Computed values

compound & space group & system & functional & remark & result \\
\hline
non-crystalline In–Ga–Zn oxide with [In]:[Ga]:[Zn] = 10:1:1 & - & O atom (bonded to 2 In and 1 Zn; 3.99 Å from the defect) at an O vacancy holding one H (charge -1; as H on metal; the missing O was bonded to 4 In; nearest metals In at 1.7 Å, In at 1.9 Å, In at 2.6 Å, In at 2.6 Å and In at 4.0 Å) & DFT (r2SCAN) & not checked against measurements; a learned potential made the glass; it may ionize in a larger cell; metals trap two of the electrons, and in HSE06 such forms are almost never as stable as charge +1; without the cell's charged background, about 0.2 eV higher per unit of positive charge; with the core hole its sign may differ & initial-state O 1s binding-energy shift (relative to its element's mean in the defect-free film) 0.03 eV; initial-state O 1s binding-energy shift (relative to the same atom without the defect) 0.01 eV \\
Zn cluster with 4 atoms on Ta(110) & - & lowest-energy 3D or upright configuration & r2SCAN+rVV10 & - & shortest Zn-Zn distance within the cluster 2.47 Å; shortest distance to a surface Ta atom 2.67 Å; net Bader charge on the cluster -0.81 e; net Hirshfeld spin moment on the cluster 0.0 μB; adhesion energy against the free cluster frozen in this shape (positive if bound) 6.24 eV \\
gaseous WCl5(AsH3) & - & name: (arsine)pentachlorotungsten & G0W0@ωB97X-D3(BJ)//ωB97X-D3(BJ) & not checked against measurements & binding energy of occupied level 13 (counted from the highest, with levels of like energy grouped) 14.9 eV; binding energy of occupied level 14 (counted from the highest, with levels of like energy grouped) 15.0 eV; binding energy of occupied level 15 (counted from the highest, with levels of like energy grouped) 15.0 eV; binding energy of occupied level 16 (counted from the highest, with levels of like energy grouped) 22.4 eV; binding energy of occupied level 17 (counted from the highest, with levels of like energy grouped) 24.4 eV; binding energy of occupied level 18 (counted from the highest, with levels of like energy grouped) 24.8 eV \\
cubic La2O3 & Ia-3 & interstitial Pd & DD-RSH-CAM & the guest may have taken a host atom's site & distance from the Pd atom to its nearest neighbour, La (charge -2) 2.68 Å \\
perovskite (SrZrO3)_8 cell with In occupying 1 and Nb occupying 1 of the Zr positions & - & lowest-energy configuration found, zero stress, space group P-1, pseudocubic axes with a ≤ b ≤ c & PBEsol on r2SCAN+rVV10 geometries & this method missed its lab check & optical permittivity along a 4.70; optical permittivity along b 4.72; optical permittivity along c 4.71 \\
diamond cubic Si & #227 & Ni_i–N_Si pair, spin magnetic moments of 1 and 0 μB in charge states 0 and -1, respectively & HISS + one-dimensional multiphonon theory with HSE06 coupling & other routes probably dominate; such values missed their lab check badly, and real capture can be far faster & direct multiphonon capture cross-section at 300 K (electron capture at charge 0) 2.9e-23 cm² \\
InGaZnO4 (R3m) with Ge on 4% of the Zn sites (4.9×10²⁰ cm⁻³) & - & crystal with Ga and Zn in separate layers, periodic array of neutral dopants, at the undoped r2SCAN lattice, no spin-orbit coupling & LAK on r2SCAN geometries & not checked against measurements & Fermi level above the conduction band edge (undoped host with as many electrons in rigid bands) 1.107 eV; density of states at the Fermi level (undoped host with as many electrons in rigid bands) 1.7e+21 per eV per cm³ \\
InGaZnO4 (amorphous, surface OH: 6.9 nm⁻²) & - & band of the Si-N stretch of N bonded to two C and Si (mixed with the symmetric N-C stretch of CH3 bonded to N; one mode per cell) at the reacting site before the step O-H* + O-SiMe2(NMe2)* → (O)2SiMe2* + HNMe2 (earlier: SiMe2(NMe2)2 binds at O-H and loses NMe2 as HNMe2), cell covering 1.2 square nanometres & DFT (PBEsol) & one small patch, and a learned potential made the glass & mean length of the stretching bonds 1.806 Å \\
reaction AlH3(N(CH3)3)* → AlH3* + N(CH3)3* on Al-terminated γ-TiAl(110) precovered with 8.8 Cl per nm² & - & 1.37 nm² of surface per periodic cell & harmonic transition-state theory on optB88-vdW//rev-vdW-DF2 & the same calculation in rev-vdW-DF2 missed its lab check on clean surfaces' barriers; the surface itself rearranges; the layer rearranges into a lower form than its reference; an adsorbed state may be short-lived; it may split as it lands; the layer has a lower arrangement that the search missed; counts from the reactant's rearranged layer; the search may have missed a lower arrangement of the layer; may include a further rebuilding of the surface; the layer is metastable; only an estimate, as no saddle converged; may be too fast, as any rise to the separated fragments isn't counted & log10 of the forward rate constant in s⁻¹ (200 °C) 1.9; log10 of the forward rate constant in s⁻¹ (300 °C) 4.0; log10 of the forward rate constant in s⁻¹ (400 °C) 5.5 \\
non-crystalline In–Ga–Zn oxide with [In]:[Ga]:[Zn] = 5:1:3 & - & Zn atom (bonded to 4 O; 3.11 Å from the defect) at interstitial H (charge -1; as a hydroxyl; nearest metals Zn at 2.4 Å, Zn at 2.5 Å, In at 2.7 Å, In at 3.0 Å and Zn at 3.1 Å) & LAK on r2SCAN geometries & such values missed their lab check; a learned potential made the glass; it may ionize in a larger cell; metals trap two of the electrons, and in HSE06 such forms are almost never as stable as charge +1 & quadrupole coupling C_Q of ⁶⁷Zn 15.4 MHz \\
ZrO2(001) (monoclinic, hydroxylated, 7.5 bridging OH/nm²) & - & band of the bend of OH bonded to Hf and two Zr (mixed with the bend of OH bonded to two Zr; the higher in wavenumber of 2 such; one mode per cell) at the reacting site after the step O-H* + HfCl4 → O-HfCl3* + HCl, cell covering 1.1 square nanometres & r2SCAN+rVV10 & not checked against measurements; the product may have lower forms & infrared intensity (per cell, field normal to the surface) 68 km/mol \\
clean GaN(10-10) & - & ordered monolayer of the carboxylic acid C13H26O2 (R-COOH → RCOO* + H*, R = dodecyl, H* on a surface anion), areal density 2.43 nm⁻², 2-molecule supercell & optB88-vdW on rev-vdW-DF2 geometries & this kind of calculation missed its lab check; such changes were mostly too negative & change in work function on coating (the step in the vacuum level, with no band bending) -1.06 eV \\
SiH2Cl2* → SiH2Cl* + Cl* on Br-precovered, Si-terminated Mo3Si(110) (7.4 Br/nm²) & - & 1.35 nm² of surface per periodic cell & harmonic transition-state theory on r2SCAN+rVV10//rev-vdW-DF2 & the same calculation in rev-vdW-DF2 missed its lab check on clean surfaces' barriers & log10 of the forward rate constant in s⁻¹ (200 °C) -13.7; log10 of the forward rate constant in s⁻¹ (300 °C) -9.4; log10 of the forward rate constant in s⁻¹ (400 °C) -6.4; log10 of the backward rate constant in s⁻¹ (300 °C, per site at unit coverages) 3.2; log10 of the reaction probability per collision from the gas (300 °C, if the layer doesn't block it) -22.7 \\
pristine (010) facet of β-phase Ga2O3 & - & surface Ga atom (bonded to 3 O, and to Cl of the adsorbate; 0.1 Å above the adsorbate-free surface's top heavy atom; Ga-O 1.77 to 1.91 Å, Ga-adsorbate Cl 2.30 Å; one of 2 alike) beside reacted ZrCl4 (split into Cl3Zr (on Ga and O) and Cl (on Ga)), surface coverage 0.73 nm⁻² & PBEsol ΔSCF on r2SCAN+rVV10 geometries & its lab check passed, but had no case like this; the surface is metastable, as it has a lower form; other products may be lower & core-level Ga 2p3/2 binding-energy shift (relative to the substrate's own line) 0.13 eV \\
Si dangling bond (backed by three Si) with added NH2 near the HfO2/Si(001) interface & - & 0.7 Å deep in Si, interface 2, bottom Si(001)/HfO2 interface & hybrid DFT (HSE06) & one site in one model; shallow levels aren't counted; a lower structure may be missing; the passivant also bonds to other atoms; its depth differs with its charge & stable charge across the gap of Si 0.00 e \\
bare Mo(110) surface & - & ordered monolayer of the sulfonic acid C10H5F17O3S (R-SO3H → RSO3* + ½ H2, R = 1H,1H,2H,2H-perfluorodecyl), areal density 2.86 nm⁻², 1-molecule supercell & r2SCAN+rVV10 on rev-vdW-DF2 geometries & this kind of calculation missed its lab check; such changes were mostly too negative & change in work function on coating -1.68 eV \\
hydroxylated α-Al2O3(1-102), with 4.1 terminal OH and 4.1 bridging OH per nm² & - & recoil ejection of Al(OH) from the surface, kick along the outward normal to the group Al(OH) as a whole, which has 5 Al-O bonds to the surface and whose Al lies 2.26 Å below the highest atom, 1.22 nm² cell at 0 K, one trajectory after a recoil of 20.88 eV & r2SCAN molecular dynamics & - & gain in potential energy (at 53.32 fs) 12.96 eV; gain in potential energy (at 65.32 fs) 13.36 eV; gain in potential energy (at 80.32 fs) 14.05 eV; gain in potential energy (at 95.32 fs) 13.85 eV \\
•N≡Ga3 dangling bond with an added F, near the interface of SiO2 on polar-face GaN & - & 1.1 Å deep in GaN, interface 2, N-face (000-1) GaN/SiO2 & HISS & one site in one model; one charge is only metastable; a lower structure may be missing; the carrier is trapped on other atoms nearby; the same calculation in HSE06 missed its lab check & transition level above valence band of GaN (+2/+1) -0.20 eV \\
α-cristobalite SiO2(101) with 4.9 single silanols per nm² & - & band of the bend of OH bonded to Si (mixed with the Si-O stretch of OH bonded to Si; the higher in wavenumber of 2 such; 2 modes per cell) at the reacting site after the step Zn-O-H* + HfCl4 → Zn-O-HfCl3* + HCl (earlier: ZnMe2 binds at O-H and loses Me as CH4, then H2O replaces the grafted group's Me with OH, releasing CH4), 1.6 nm² cell & r2SCAN+rVV10 & not checked against measurements; the product may have lower forms & infrared intensity (per cell, field normal to the surface) 7.1 km/mol \\
thermal ALD of Ru on Ru(0001) from Ru(hfac)2(CO)2, then O3, then H2 & - & doses: 10 Pa for 2 s then 100 Pa for 10 s then 100 Pa for 10 s, with 5 s purges, hfac: hexafluoroacetylacetonate & a mean-field microkinetic model on rev-vdW-DF2 (worse than guessing on published processes) & this model missed its lab check; the model has no sink for the precursor's carbon, so any that stays limits growth; self-limited growth & net Ru growth per cycle (100 °C) 0.80 atoms/nm²; net Ru growth per cycle (200 °C) 1.0 atoms/nm²; net Ru growth per cycle (300 °C) 1.1 atoms/nm²; net Ru growth per cycle (400 °C) 0.96 atoms/nm² \\
polar orthorhombic (Pca21) HfO2 with In on 6.25% of the cation sites and compensating vacancies on 1.56% of the O sites & - & (111) film at -2% biaxial strain, one quasi-random Hf30In2O63 cell, uniform polarization reversal with the polar and spacer layers swapping roles & DFT (PBEsol) & the same calculation in r2SCAN+rVV10 missed its lab check; real films switch at far lower fields & intrinsic coercive field from the path's steepest slope (forward) 11.2 MV/cm; intrinsic coercive field from the path's steepest slope (backward) 8.7 MV/cm \\
amorphous In-Zn oxide (In:Zn = 1:3) & - & O atom (neighbours Zn at 1.91 Å (which has 4 O), Zn at 1.93 Å (4 O), In at 2.15 Å (4 O); 3.33 Å from the defect) at an O vacancy holding one H (charge -1; as H on metal; the missing O was bonded to 3 In and 1 Zn; nearest metals In at 1.6 Å, In at 2.0 Å, Zn at 2.3 Å, In at 2.7 Å and In at 3.6 Å) & DFT (r2SCAN) & such values missed their lab check; a learned potential made the glass; it may ionize in a larger cell; metals trap two of the electrons, and in HSE06 such forms are almost never as stable as charge +1 & quadrupole coupling C_Q of ¹⁷O 4.50 MHz; field-gradient asymmetry η 0.71 \\
gaseous HfOI2 & - & name: diiodooxohafnium & binary-encounter-Bethe (BEB) theory on G0W0 levels//ωB97X-D3(BJ) & not checked against measurements & total electron-impact ionization cross section at 100 eV 15.3 Å²; total electron-impact ionization cross section at 200 eV 11.6 Å²; total electron-impact ionization cross section at 500 eV 6.58 Å²; total electron-impact ionization cross section at 1000 eV 3.93 Å² \\
beta-Si3N4 & - & point defect Tc_Si, charge +1, spin 1, about Cs symmetry, nucleus: Tc with 4 N at 1.83 to 1.92 Å, part of the defect and with the most spin & r2SCAN on HSE06 geometries & not checked against measurements & quadrupole coupling eQVzz/h of ⁹⁹Tc 18.0 MHz \\